Formula & Space group & Case & Functional & Remark & Result \\
\hline
S + Ru system (two neutral atoms in free space) & - & μ < 0 if Ru is δ−, lowest-energy electronic solution found & scalar-relativistic r2SCAN & - & dipole moment (0.6 Å apart) 3.95 D; dipole moment (0.7 Å apart) 4.86 D; dipole moment (0.8 Å apart) 1.65 D; dipole moment (0.9 Å apart) 3.19 D; dipole moment (1 Å apart) 2.50 D; dipole moment (1.1 Å apart) 1.87 D \\
bare TiN(100) & - & reaction [C6H6N]* + MoO2Cl2 → Cl* + [C6H6N]MoO2Cl at a full inhibitor layer of aniline (bound by aniline → C6H6N* + ½ H2; 4.5 per nm²), 1.78 nm² cell & rev-vdW-DF2//r2SCAN+rVV10 & not checked against measurements & reaction energy (from the separated reactants to the separated products) -0.06 eV \\
O interstitial in amorphous In-Ga-O (In:Ga = 3:1) & - & site with a peroxo group for q = 0, binding Ga (1.95 Å) and In (2.22 Å) through one O, Ga (1.93 Å) and In (2.33 Å) through the other & HSE06 & a learned potential made the glass; not checked against measurements, and a related check on crystals missed; a single hole may be bound too weakly; one site in one model & transition level below conduction band (0/-1) 0.07 eV; transition level below conduction band (-1/-2) 0.87 eV; transition level above valence band (0/-1) 2.20 eV; transition level above valence band (-1/-2) 1.40 eV \\
amorphous Si3N4 with 4.3×10¹⁴ cm⁻² NH2 and 4.3×10¹⁴ cm⁻² NH & - & reaction Ru(tmm)(CO)3 → Ru(tmm)(CO)2* + CO (Ru(tmm)(CO)3 = tricarbonyl(trimethylenemethane)ruthenium) at a full inhibitor layer of methanesulfonic acid (bound by MeSO3H + NH2* → CH3SO3* + NH3; 3.4 per nm²), in-plane cell area 1.16 nm², pressure of the gas 10 Pa & transition-state theory on HSE06-D3(BJ)//r2SCAN+rVV10 & not checked against measurements; from a constrained structure, not a true saddle; its edge-sharing tetrahedra may be unusually reactive; one patch of a glass that a learned potential made; the slab has a lower form; with estimated vibrations & log10 of the rate constant of the reaction from the adsorbed state in s⁻¹ (250 °C) -24.0 \\
Ir & Fm-3m & Al_Ir + C_i defect complex, 108-site cell, d_pair = 2.18 Å, 4 host neighbors in common, CN(C–Ir) = 5 & r2SCAN & - & shortest C-Ir distance 1.99 Å \\
Sn-doped polar orthorhombic ZrO2 (Pca2₁) with Sn on 25% of cation sites & - & zero stress, single Zr24Sn8O64 SQS, homogeneous polarization switching via Pbcm, O ions crossing the cation planes & r2SCAN+rVV10 & not checked against measurements & switching barrier 139.2 meV per formula unit; energy of the reversed state relative to the start, with the dopants left in place 1.5 meV per formula unit; spontaneous polarization (half the charge switched along c) 80.4 μC/cm² \\
alpha-quartz SiO2 & P3221 & sodium-carbon pair (Na_{i}–C_{Si}), charge 0, C1 symmetry, local vibrational mode: the highest of 2, mainly a stretch of O-C & PBEsol at r2SCAN's lattice & its lab check passed, but had no case like this & harmonic wavenumber 1338 cm-1 \\
one Ni atom on free-standing graphene with a divacancy & - & where it lands, in a periodic sheet of 70 atoms & r2SCAN+rVV10 & - & work function (on the atom's side) 4.66 eV \\